Computed values

## bulk Al2O3 crystal in R-3c, etch reaction 1/2 Al2O3(s) + 3 CF3COOH(g) → Al(CF3COO)3(g) + 1.5 H2O(g)
rev-vdW-DF2//r²SCAN+rVV10 results
remark: only r2SCAN+rVV10 has a lab check's verdict
energy of the overall reaction per atom removed: 0.78 eV

## β-Si3N4, As_{Si} center, charge +1, no free-carrier scattering, 1e20 defects/cm³, 300 K, relaxation-time approximation
HSE06 (partly with r²SCAN force constants) + T-matrix and Boltzmann transport results
remark: the same calculation in r2SCAN missed its lab check on dopants that give free carriers; the defect's scattering is probably a little low; this method makes the pure crystal's conductivity far too high
frequency below which phonons carry 50% of the heat: 3.6 THz
phonon mean free path at 50% cumulative thermal conductivity: 360 nm

## AlAs, C_{As} center, charge -1, no free-carrier scattering, 1e20 defects/cm³
HSE06 (partly with r²SCAN force constants) + T-matrix and Boltzmann transport results
remark: the same calculation in r2SCAN missed its lab check on dopants that give free carriers; the defect's scattering is probably a little low
average defect scattering rate of 0.5 THz phonons from the force-constant difference alone: 0.0034 ns⁻¹
average defect scattering rate of 1 THz phonons from the force-constant difference alone: 0.079 ns⁻¹
average defect scattering rate of 1.5 THz phonons from the force-constant difference alone: 0.66 ns⁻¹
average defect scattering rate of 2 THz phonons from the force-constant difference alone: 3.4 ns⁻¹
average defect scattering rate of 3 THz phonons from the force-constant difference alone: 41 ns⁻¹
average defect scattering rate of 4 THz phonons from the force-constant difference alone: 88 ns⁻¹

## symmetric Σ7 (321)[-111] tilt grain boundary in NiAl (CsCl structure) decorated with S on Ni sites, 1.09 solute atoms per nm²
RPBE results
remark: not checked against measurements
E_seg (best site, relative to the matching site in bulk NiAl, negative if bound): -1.36 eV

## aqueous-phase acidic hydrolysis of the silicon–nitrogen bond by H3O⁺ in silicon nitride modeled as the Si(NH2)2F-NHSiH3 cluster, 6 further explicit waters, etchant at 1 mol/L, associative path
ωB97M-V/SMD//B3LYP-D4 results
remark: this method missed its lab check; in ωB97M-V/SMD it lies below a neighboring minimum, so is no barrier from that side
Gibbs free energy of TS2 (2 H transfers) relative to the separated reactants at 25 °C: -17.3 kJ/mol
Gibbs free energy of TS5 (H transfer) relative to the separated reactants at 25 °C: -51.0 kJ/mol

## the aqueous equilibrium [RuF5(H2O)]⁻ + F⁻ ⇌ [RuF6]²⁻ + H2O
PBE0-D3(BJ)/SMD//B3LYP-D4 with 12 explicit outer waters results
remark: the same calculation in ωB97M-V/SMD missed its lab check; the method's mean absolute error on like measurements is 2.2 log units
log stability constant (log₁₀ K) at 25 °C: -2.8

## Rh(111) with an adatom, reaction Rh(HCOO)3* → Rh(HCOO)3(g) at the added Rh atom (originally bonded to 3 Rh), 1.55 nm² cell
rev-vdW-DF2//r²SCAN+rVV10 results
remark: not checked against measurements; a state may be metastable; its electronic state is in doubt; r2SCAN+rVV10's magnetism here may be an artefact
energy required for desorption of the etch product: 3.19 eV

## a-In–Ga–Zn–O with cation ratio In:Ga:Zn = 10:1:1, O atom (bonded to 3 In at 2.08 to 2.15 Å), defect-free, quenched sample 1
HSE06 on r²SCAN geometries results
remark: such values missed their lab check; a learned potential made the glass
¹⁷O C_Q: 3.70 MHz

## surface reaction Hf(NH)(ads) → HfN(ads) + H(ads) on HfN(100) with mixed Hf/N termination
harmonic transition-state theory on optB88-vdW//rev-vdW-DF2 results
remark: the same calculation in rev-vdW-DF2 missed its lab check on barriers; the program warned about an electronic state; the barrier may be too low, as DFT didn't follow the whole path
log10(k1/s⁻¹), forward step, T = 200 °C: 3.2
log10(k1/s⁻¹), forward step, T = 300 °C: 4.8
log10(k1/s⁻¹), forward step, T = 400 °C: 5.9
log10 kb (s⁻¹ per site, unit coverages) at 300 °C: 3.6

## gaseous MoMe3, name: trimethylmolybdenum
ωB97X-D3(BJ) results
Mo Hirshfeld charge: 0.56 e
sum of Hirshfeld atomic charges within each CH3 ligand: -0.19 e
Hirshfeld Nα − Nβ for the Mo atom: 2.79
Hirshfeld ρs per Me ligand: 0.07

## V_Mo–Vac_Te defect complex in free-standing monolayer 2H-MoTe2
r²SCAN+rVV10 results
remark: not checked against measurements
Eb for neutral pair from neutral constituents (positive = bound): 0.12 eV

## CaPt2 in P63/mmc, r2SCAN structure
LAK + Boltzmann transport with a constant relaxation time results
remark: the same calculation in r2SCAN missed its lab check on Hall coefficients for a constant mean free path; a component's sign depends on the scattering that is assumed
normal Hall coefficient at 295 K (low field along a, negative for n-type conduction): -8.24 ×10⁻¹⁰ m³/C
ordinary part of the weak-field Hall coefficient at 295 K for H//c (RH < 0 if electron-like): 4.18 ×10⁻¹⁰ m³/C
ordinary Hall effect (OHE) coefficient averaged over orientations at 295 K (weak field, negative for electrons): -4.10 ×10⁻¹⁰ m³/C

## GaAs, Cu_{Ga} center, charge -2, no free-carrier scattering, 1e20 defects/cm³, 300 K, relaxation-time approximation
PBEsol (partly with r²SCAN force constants) + T-matrix and Boltzmann transport results
remark: the same calculation in r2SCAN missed its lab check on dopants that give free carriers; the defect's scattering is probably a little low; the change in the bonds probably reaches beyond the atoms calculated
frequency below which phonons carry 50% of the heat: 1.5 THz
phonon mean free path at 50% cumulative thermal conductivity: 220 nm

## H3O⁺-assisted cleavage of the Si–N bond by HF in water for the Si(CH3)(OH)2-NHSiH3 cluster model of SiCN, 3 further explicit waters, etchant at 1 mol/L, its parts already together, associative path
ωB97M-V/SMD//B3LYP-D4 results
remark: this method missed its lab check; in ωB97M-V/SMD it lies below a neighboring minimum, so is no barrier from that side
Gibbs free energy change from the isolated reactants to the second transition state (hydrogen transfer) at 25 °C: -8.3 kJ/mol
G_rel of the 3rd TS (Si–N bond scission with H transfer, T = 25 °C, zero at isolated reactants): -8.6 kJ/mol

## the gas-phase reaction Si(CH3)2(N(CH3)2)2 + Si(OH)(CH3)(OSiH3)2 → Si(CH3)(OSiH3)2(OSi(CH3)2(N(CH3)2)) + HN(CH3)2, second reactant: a molecular model of a silanol beside a methyl; surface modeled: a low-k organosilicate
transition-state theory with Eckart tunneling on PW6B95-D3(BJ)//ωB97X-D3(BJ) results
remark: not checked against measurements; part of the path wasn't followed, so the barrier may be higher
log₁₀[k∞(100 °C)/(cm³ molec⁻¹ s⁻¹)]: -22.0
log₁₀[k∞(200 °C)/(cm³ molec⁻¹ s⁻¹)]: -21.1
log₁₀[k∞(300 °C)/(cm³ molec⁻¹ s⁻¹)]: -20.6
log₁₀[k∞(400 °C)/(cm³ molec⁻¹ s⁻¹)]: -20.1

## low-density amorphous structure of InGaZnO4 at 4.75 grams per cubic centimetre, O atom (bonded to 3 Ga; to 1 In and 3 Ga without the defect; 3.65 Å from the defect) at interstitial H (charge -1; as H on metal; nearest metals Zn at 1.6 Å, In at 2.1 Å, Zn at 2.1 Å, Ga at 3.0 Å and In at 3.2 Å)
r2SCAN results
remark: such values missed their lab check; a learned potential made the glass; usually not the lowest form at this charge
¹⁷O C_Q: 4.93 MHz
asymmetry parameter of the nuclear quadrupole interaction: 0.30

## Pb in Fm-3m, slip by 1/2[1-10] on (110)
RPBE on r²SCAN geometries results
remark: not checked against measurements
γus (normal relaxation only): 152 mJ/m²

## HfO2 in Pca21, #29, Li_{Hf} center
HSE06 results
remark: this charge state isn't settled
nearest-neighbor Li-O distance (charge state +3): 1.79 Å
distance of the Li atom from the lattice site, charge +3: 0.62 Å

## gas-phase ion-pair formation e⁻ + SiCpCl2 → SiCpCl⁺ + Cl⁻ + e⁻
PBE0-D3(BJ)//ωB97X-D3(BJ) results
remark: not checked against measurements
thermochemical reaction threshold ΔE(0 K): 7.01 eV

## Co(CO)3(NO) adsorption complex on clean Ru(0001), coverage 0.99 per nm², intact
r²SCAN+rVV10 results
remark: this method missed its lab check; partly dissociated, with a bond stretched by over 18%
adsorption energy (negative if bound): -4.17 eV

## MoOCl3 adsorbed on Si-terminated Mo5Si3(110)
optB88-vdW//rev-vdW-DF2 results
remark: the same calculation in rev-vdW-DF2 missed its lab check; a bond is so stretched that an adsorbate may be little more than its pieces
adsorption energy E_ads (negative = bound): -3.34 eV
energy of formation from Mo(s), HCl(g), H2O(g) and H2(g): -4.09 eV

## 4H-SiC in P63mc, interstitial B, 4H polytype, charge +3, C3v symmetry, local vibrational mode: the highest of 2, in a phonon gap
PBEsol at r²SCAN's lattice results
remark: its lab check passed, but had no case like this
harmonic vibrational wavenumber: 652 cm⁻¹

## α-quartz SiO2 in P3221, interstitial Ag, charge +2, spin 1/2, about C2 symmetry, nucleus: O with 2 Si at 1.64 to 1.66 Å and 1 Ag at 2.41 Å, 2.41 Å from the atom with the most spin, mean of 2 alike
r²SCAN on HSE06 geometries results
quadrupolar coupling constant χ of oxygen-17: -4.53 MHz
spin density integrated over the atom's Voronoi cell: 0.060 electrons

## (111) face of germanium capped with hydrogen atoms, reaction Si3H8(g) + H* → Si2H5* + SiH4(g) (exchange with a surface group; the molecule's Si atom gives one of its own H atoms to the leaving group, and takes the surface's) at a surface Ge atom, 1.25 nm² cell
transition-state theory on HSE06-D3(BJ)//r²SCAN+rVV10 results
remark: not checked against measurements
log10 r (r in s⁻¹ per free site), from the gas phase at 1 Torr and 300 °C: -9.3
log10 r (r in s⁻¹ per free site), from the gas phase at 1 Torr and 400 °C: -7.7
log10 r (r in s⁻¹ per free site), from the gas phase at 1 Torr and 500 °C: -6.5
log k (base 10, s⁻¹) referenced to the adsorbed state, T = 300 °C: -2.1
log k (base 10, s⁻¹) referenced to the adsorbed state, T = 400 °C: 0.1
log k (base 10, s⁻¹) referenced to the adsorbed state, T = 500 °C: 1.6

## GaN(10-10) clean surface, reaction SiH4(g) → SiH3* + H* (dissociative adsorption; SiH3 goes to the N atom and H to the Ga atom) at two bonded surface atoms (bare Ga and bare N), 1.32 nm² cell
HSE06-D3(BJ)//r²SCAN+rVV10 results
remark: r2SCAN+rVV10 missed its lab check on barriers
activation energy from the adsorbed state: 0.13 eV
saddle-point energy relative to the separated reactants: -0.44 eV
reverse barrier: 2.22 eV
overall barrier height, largest energy difference between any state and a later, higher one: 0.13 eV

## gas-phase reaction Co(CO)3(NO) → Co(CO)3 + NO
PBE0-D3(BJ) results
r(Co-N), leaving ligand, reactant geometry: 1.649 Å
total WMBO to the leaving ligand: 1.01
relaxed force constant of the breaking bond: 330 N/m
total Bader charge of the departing ligand in the reactant complex: -0.31 e
electronic bond dissociation energy without fragment relaxation: 259 kJ/mol

## reaction CO* → C* + O* on Ni/Si-terminated NiSi(111) precovered with 13.0 Si per nm², 1.16 nm² cell
harmonic transition-state theory on RPBE//rev-vdW-DF2 results
remark: the surface itself rearranges; the reactant is unbound in this method, so this means little
log10(k1/s⁻¹), forward step, T = 200 °C: 2.6
log10(k1/s⁻¹), forward step, T = 300 °C: 4.3
log10(k1/s⁻¹), forward step, T = 400 °C: 5.4

## gaseous Ru(CO)4(PMe3)⁻, doublet, anion of: tetracarbonyl(trimethylphosphine)ruthenium
ωB97X-D3(BJ) results
remark: the ion is at best metastable
smallest ruthenium–carbon internuclear separation (central atom to ligand): 1.889 Å
largest Ru–C separation between centre and ligand: 2.148 Å
interatomic distance d(Ru-P): 2.277 Å
smallest C–Ru–C valence angle: 86 °
maximum bond angle θ(C-Ru-C): 177 °
narrowest C–Ru–P angle: 84 °

## a-In–Ga–Zn–O with cation ratio In:Ga:Zn = 5:1:3, Zn atom (bonded to 4 O at 1.94 to 2.06 Å), defect-free, quenched sample 4
r2SCAN results
remark: such values missed their lab check; a learned potential made the glass
QCC C_Q for Zn-67: 21.5 MHz
asymmetry parameter of the nuclear quadrupole interaction: 0.14

## isolated Au adatom on Co(0001) at an A step (square microfacet)
RPBE results
closest Co contact distance at the base of the step: 2.65 Å
q_Bader at the step foot: -0.42 e
magnitude of the Hirshfeld spin moment at the step's foot: 0.12 μ_B

## reaction Co(tmeda)Cl2* + SiCl3* → Co(tmeda)Cl* + SiCl4* on Si-terminated CoSi2(111), tmeda: tetramethylethylenediamine
harmonic transition-state theory on optB88-vdW//rev-vdW-DF2 results
remark: the same calculation in rev-vdW-DF2 missed its lab check on barriers; close to its periodic image, so may depend on the cell's size; further bonds break past the saddle
log10 k_fwd (s⁻¹ per site, unit coverages) at 200 °C: 9.4
log10 k_fwd (s⁻¹ per site, unit coverages) at 300 °C: 9.7
log10 k_fwd (s⁻¹ per site, unit coverages) at 400 °C: 9.9
log10 kb (s⁻¹ per site, unit coverages) at 300 °C: 11.7

## electron-impact ion-pair formation from gas-phase Al(O2CH) giving Al⁺ + O2CH⁻
PBE0-D3(BJ)//ωB97X-D3(BJ) results
remark: not checked against measurements
thermochemical reaction threshold ΔE(0 K): 7.91 eV